Calculated properties

Crystal  Space group  Case  Method  Remark  Result
monoclinic Ca-Cu-Ag compound Ca₂Cu₂Ag  C2/c  neutral calcium monovacancy, Ca-rich limit  r²SCAN  ends as Cu on Ca's site beside a vacancy of Cu  ΔM_tot 0.0 μ_B
tetragonal Ti-Co-Au compound TiCo₂Au  P4/mmm  -  r2SCAN with spin–orbit coupling  -  magnetocrystalline anisotropy energy per unit volume -1.84 MJ/m³; magnetocrystalline anisotropy (MCA) -0.20 meV per magnetic atom
monoclinic Rb₂Pm₂NpS₆ (rubidium promethium neptunium sulfide)  C2/m  -  r2SCAN+rVV10  4f levels left out  SOC-corrected formation energy -2.052 eV per atom
Si₃N₄(101̄0) (α-silicon nitride structure) with a Ga(010) overlayer  -  -  r2SCAN+rVV10 with HSE06 band edges  -  Schottky barrier to the conduction band 3.62 eV
rhombohedral Ba₄CoOs₂O₁₂ (barium cobalt osmium oxide)  R3̄m  -  r2SCAN+U  -  electric field gradient V_zz at Os -7.18 ×10²¹ V/m²; EFG asymmetry (Os) 0.00
orthorhombic Ti-Ir-Al compound TiIr₂Al₈  Immm  -  r²SCAN  -  electric field gradient V_zz at Ir -19.0 ×10²¹ V/m²; EFG asymmetry (Ir) 0.26
monoclinic HgAg₂GeS₄  Pc  -  r²SCAN  -  Ag RMS displacement per axis at 298 K 0.193 Å; Hg RMS displacement per axis at 298 K 0.185 Å; Ge RMS displacement per axis at 298 K 0.108 Å; S RMS displacement per axis at 298 K 0.135 Å
rhombohedral ScInSe₂ (scandium indium selenide)  R3̄m  free carriers (electrons)  HSE06 with spin–orbit coupling  -  absolute Seebeck coefficient S(T = 600 K) at doping level N = 1e+18 cm⁻³ -145 μV/K
tetragonal CsRb₂AuO (cesium rubidium gold oxide)  P4/mmm  -  r2SCAN+rVV10  -  electric field gradient V_zz at Au -0.60 ×10²¹ V/m²; EFG asymmetry (Au) 0.00; size of the Au NMR quadrupolar coupling C_Q 7.87 MHz; highest-frequency Au NQR line 3.94 MHz
rhombohedral Cs₃B₁₂H₁₂I  R3̄m  300 K  r²SCAN  -  lattice thermal conductivity along the a axis 0.36 W m-1 K-1; κ_L along b 0.36 W m-1 K-1; κ_lat (c axis) 0.37 W m-1 K-1
monoclinic B₃AsO₆  C2  -  r²SCAN  -  rms vibrational amplitude of O in the a direction at 298 K 0.098 Å; b-axis RMS displacement of O at 298 K 0.126 Å; rms displacement of O along c at 298 K 0.083 Å
cubic Mn₆AlGe (manganese aluminum germanide)  Pm3̄  -  r2SCAN with spin–orbit coupling  -  magnetocrystalline anisotropy energy per unit volume -1.19 MJ/m³; magnetocrystalline anisotropy (MCA) -0.14 meV per magnetic atom
monoclinic SiPN₃  P2₁  -  r²SCAN  -  rms vibrational amplitude of Si in the a direction at 298 K 0.054 Å; b-axis RMS displacement of Si at 298 K 0.051 Å; rms displacement of Si along c at 298 K 0.054 Å; rms vibrational amplitude of P in the a direction at 298 K 0.051 Å; b-axis RMS displacement of P at 298 K 0.049 Å; rms displacement of P along c at 298 K 0.050 Å
tetragonal ScPt₇Si₂ (scandium platinum silicide)  I4/mmm  -  r²SCAN  -  electric field gradient V_zz at Si 0.38 ×10²¹ V/m²
La2ZrCu  Cmmm  -  r²SCAN  -  electric field gradient V_zz at Zr 2.33 ×10²¹ V/m²; EFG asymmetry (Zr) 0.59; size of the Zr NMR quadrupolar coupling C_Q 9.94 MHz; highest-frequency Zr NQR line 2.81 MHz; electric field gradient V_zz at Cu 3.51 ×10²¹ V/m²; EFG asymmetry (Cu) 0.45
tetragonal LaAuSb₂ (lanthanum gold antimonide)  P4/nmm  -  BEEF-vdW  -  longitudinal acoustic velocity (v_L) 3.25 km/s; shear sound velocity 1.70 km/s; Θ_D 187 K
monoclinic Cs₂Ce₂HfS₆ (cesium cerium hafnium sulfide)  C2/m  -  HSE06  -  calculated min. direct gap 2.81 eV
AlInAs₂(001) (P4̄m2) [zincblende (100)] with a MgGeP₂(001) (I4̄2d) overlayer  -  -  r2SCAN+rVV10  -  interface dipole Δ -0.43 eV
tetragonal YTiSb (yttrium titanium antimonide)  I4/mmm  -  r²SCAN  -  Curie–Weiss temperature -18 K
monoclinic Ag₂MnCr₂Se₆ (silver manganese chromium selenide)  C2/m  -  r2SCAN with spin–orbit coupling  -  μ_orb of Mn (spins ∥ [0.13 0 1]) 0.031 μ_B; μ_orb of Cr (spins ∥ [0.13 0 1]) 0.002 μ_B; μ_orb of Mn (spins ∥ [1 0 −0.30]) 0.024 μ_B; μ_orb of Cr (spins ∥ [1 0 −0.30]) -0.006 μ_B
hexagonal WS₂ (tungsten sulfide)  P6̄m2  -  r2SCAN with spin–orbit coupling  The undoped crystal's own electrons and holes change the coefficient by 10 μV/K or more up to 10¹⁸ per cm³ at 900 K, and the second set's often at heavier doping and lower temperature too. Those values hang on the gap, and on giving electrons and holes the same relaxation time. r2SCAN usually makes a gap too narrow. HSE06 gives these bands a gap of 1.59 eV  undoped electrical conductivity over relaxation time along the c axis at 600 K 4.8e-05 ×10¹⁸ per Ω m s; undoped electrical conductivity over relaxation time along the c axis at 900 K 0.0034 ×10¹⁸ per Ω m s
orthorhombic Sc-Hf-Co compound Sc₂HfCo  Cmcm  -  r2SCAN with spin–orbit coupling  -  orbital magnetic moment of scandium with spins along the a axis -0.004 μ_B; orbital magnetic moment of cobalt with spins along the a axis 0.018 μ_B; Sc orbital moment for magnetization along the c axis -0.004 μ_B; Hf orbital moment for magnetization along the c axis -0.008 μ_B; Co orbital moment for magnetization along the c axis 0.041 μ_B
orthorhombic Rb₂Pd₃Se₄ (rubidium palladium selenide)  Fddd  selenium monovacancy  DD-RSH-CAM  further charges may be stable  transition level ε(+/0) measured from the VBM 0.34 eV; transition level ε(+/0) measured down from the CBM 1.72 eV
orthorhombic Ca-Y-Pt-Cu compound CaYPtCu  Amm2  -  r²SCAN  -  electric field gradient V_zz at Pt 20.7 ×10²¹ V/m²; EFG asymmetry (Pt) 0.26